Simulation summary

With PBEsol, we obtain for Ga5Ag3La2 [P-4m2, tetragonal] a shear modulus of 41 GPa and a Young's modulus of 105 GPa. With r2SCAN, we obtain for SnIn2PdBa [I4mm, tetragonal] a shear modulus of 25 GPa and a Young's modulus of 65 GPa. Calculations on InCu2Pd8 [C2/m, monoclinic] with r2SCAN yield a shear modulus of 51 GPa and a Young's modulus of 139 GPa. Calculations on ordered Zr0.5Ti0.5N [R-3m, rhombohedral] with r2SCAN yield a shear modulus of 167 GPa and a Young's modulus of 415 GPa. With r2SCAN, we obtain for Pb3AgZr5 [P63/mcm, hexagonal] a shear modulus of 53 GPa and a Young's modulus of 136 GPa. Calculations on Cu2SiS3 [Imm2, orthorhombic] with r2SCAN+rVV10 yield a shear modulus of 38 GPa and a Young's modulus of 100 GPa. Calculations on Rh2NiTe2 [Ibam, orthorhombic] with r2SCAN yield a shear modulus of 57 GPa and a Young's modulus of 151 GPa. Calculations on B3 beryllium telluride with r2SCAN yield a shear modulus of 42.6 GPa and a Young's modulus of 103 GPa. Calculations on Hf8Zn7AgF48 [P-1, triclinic] with r2SCAN yield a shear modulus of 21 GPa and a Young's modulus of 42 GPa. With r2SCAN, we obtain for GaCu2BSe4 [I-4, tetragonal] a shear modulus of 40 GPa and a Young's modulus of 104 GPa. With r2SCAN, we obtain for Zr8Cr8PbAg7S32 [Fmm2, orthorhombic] a shear modulus of 21 GPa and a Young's modulus of 58 GPa. With r2SCAN+rVV10, we obtain for InPt3Mg2 [Cmmm, orthorhombic] a shear modulus of 74 GPa and a Young's modulus of 191 GPa. With r2SCAN, we obtain for calcite LuBO3 [R-3c] a shear modulus of 70 GPa and a Young's modulus of 183 GPa. Calculations on NiTa [R-3m, rhombohedral] with r2SCAN yield a shear modulus of 108 GPa and a Young's modulus of 281 GPa. Calculations on MgLi2Si [P-43m, cubic] with r2SCAN yield a shear modulus of 43 GPa and a Young's modulus of 98 GPa. With r2SCAN+rVV10, we obtain for Zn5TeSe4 [R3m] a shear modulus of 29 GPa and a Young's modulus of 75 GPa. Calculations on Mg2Ca2As2O [I4/mmm, tetragonal] with r2SCAN+rVV10 yield a shear modulus of 56 GPa and a Young's modulus of 134 GPa. Calculations on Ge2Te2S [Fdd2, orthorhombic] with r2SCAN+rVV10 yield a shear modulus of 10 GPa and a Young's modulus of 25 GPa. Calculations on Mg2Sc6O [Fm-3m, cubic] with r2SCAN+rVV10 yield a shear modulus of 45 GPa and a Young's modulus of 110 GPa. With r2SCAN, we obtain for La5Ni6In11 [Cmmm] a shear modulus of 41 GPa and a Young's modulus of 105 GPa. With r2SCAN+rVV10, we obtain for BiSb3S6 [Pmc21] a shear modulus of 18 GPa and a Young's modulus of 46 GPa. Calculations on ZrHf2C2 [C2/m, monoclinic] with r2SCAN yield a shear modulus of 120 GPa and a Young's modulus of 293 GPa. Calculations on MoSI [F-43m, cubic] with r2SCAN yield a shear modulus of 34 GPa and a Young's modulus of 83 GPa. Calculations on AsTe [Fm-3m, cubic] with r2SCAN+rVV10 yield a shear modulus of 24 GPa and a Young's modulus of 65 GPa. Calculations on Hg3Te2Se [Cc, monoclinic] with r2SCAN+rVV10 yield a shear modulus of 13 GPa and a Young's modulus of 35 GPa. With r2SCAN+rVV10, we obtain for Ba2SrWO6 [C2/m] a shear modulus of 37 GPa and a Young's modulus of 100 GPa. With r2SCAN, we obtain for Hf15Ge16Bi [Cm, monoclinic] a shear modulus of 60 GPa and a Young's modulus of 155 GPa. With PBEsol, we obtain for ditungsten boride [I4/mcm, tetragonal] a shear modulus of 168 GPa and a Young's modulus of 434 GPa. With r2SCAN, we obtain for AlZnHf [Cmmm, orthorhombic] a shear modulus of 75 GPa and a Young's modulus of 184 GPa. Calculations on WCoB [Pnma] with r2SCAN yield a shear modulus of 215 GPa and a Young's modulus of 537 GPa. Calculations on La8P4Se3 [C2/m, monoclinic] with r2SCAN+rVV10 yield a shear modulus of 39 GPa and a Young's modulus of 98 GPa. Calculations on ordered ZnTe0.5S0.5 [Pna21, orthorhombic] with r2SCAN+rVV10 yield a shear modulus of 29 GPa and a Young's modulus of 77 GPa.